First-principles data

monoclinic ZrO2 (space group P21/c), Cl on O's site, charge 0, spin 1/2, on the O site with 3 Zr at a mean 2.09 Å, about C1 symmetry, nucleus: Zr with 7 O at 2.06 to 2.28 Å, 3.12 Å from the atom with the most spin; DD-PBE0 on HSE06 geometries (remark: not checked against measurements); ⁹¹Zr quadrupole coupling constant C_Q -8.50 MHz
HfZrO4 (space group Pc, no. 7), N interstitial defect (N_i), polar orthorhombic phase, Hf and Zr in alternate (001) planes, charge 0, spin 1/2, about C1 symmetry, nucleus: Zr with 7 O at 2.02 to 2.25 Å and 1 N at 2.89 Å, 2.89 Å from the atom with the most spin; PBEsol on HSE06 geometries; ⁹¹Zr quadrupole coupling constant C_Q -25.5 MHz; atomic spin population (Voronoi partitioning) 0.012 electrons